Simulation summary

According to ωB97X-D3(BJ), gaseous PbF3 (name: lead trifluoride) has a Hirshfeld charge on the Pb atom of 0.84 e, a Hirshfeld charge on each F atom of -0.28 e, a Hirshfeld spin population on the Pb atom of 0.46 and a Hirshfeld spin population on each F atom of 0.18.
At the ωB97X-D3(BJ) level, gaseous PbBr⁻ (triplet, anion of: lead monobromide) shows a Hirshfeld charge on the Pb atom of -0.50 e, a Hirshfeld charge on the Br atom of -0.50 e, a Hirshfeld spin population on the Pb atom of 1.90 and a Hirshfeld spin population on the Br atom of 0.10.
According to ωB97X-D3(BJ), gaseous PbOF2 (name: difluorooxolead) has a Hirshfeld charge on the Pb atom of 0.95 e, a Hirshfeld charge on the O atom of -0.38 e and a Hirshfeld charge on each F atom of -0.28 e.
According to ωB97X-D3(BJ), gaseous PbF⁻ (triplet, anion of: lead monofluoride) has a Hirshfeld charge on the Pb atom of -0.53 e, a Hirshfeld charge on the F atom of -0.47 e, a Hirshfeld spin population on the Pb atom of 1.94 and a Hirshfeld spin population on the F atom of 0.06.
According to ωB97X-D3(BJ), gaseous PbMe⁻ (triplet, anion of: methyllead) has a Hirshfeld charge on the Pb atom of -0.62 e, a Hirshfeld charge on the methyl ligand of -0.38 e, a Hirshfeld spin population on the Pb atom of 1.89 and a Hirshfeld spin population on the methyl ligand of 0.11.
According to ωB97X-D3(BJ), gaseous PbMe4⁺ (doublet, cation of: tetramethyllead) has a Hirshfeld charge on the Pb atom of 0.68 e, a least positive Hirshfeld charge on one methyl ligand of 0.02 e, a most positive Hirshfeld charge on one methyl ligand of 0.25 e, a Hirshfeld spin population on the Pb atom of 0.16, a lowest Hirshfeld spin population on one methyl ligand of 0.02 and a highest Hirshfeld spin population on one methyl ligand of 0.78.
According to ωB97X-D3(BJ), gaseous PbOCl2⁺ (doublet, cation of: dichlorooxolead) has a Hirshfeld charge on the Pb atom of 0.97 e, a Hirshfeld charge on the O atom of -0.07 e, a Hirshfeld charge on each Cl atom of 0.05 e, a Hirshfeld spin population on the Pb atom of 0.02, a Hirshfeld spin population on the O atom of 1.02 and a Hirshfeld spin population on each Cl atom of -0.02.
According to ωB97X-D3(BJ), gaseous PbH (name: lead monohydride) has a Hirshfeld charge on the Pb atom of 0.16 e, a Hirshfeld charge on the H atom of -0.16 e, a Hirshfeld spin population on the Pb atom of 0.98 and a Hirshfeld spin population on the H atom of 0.02.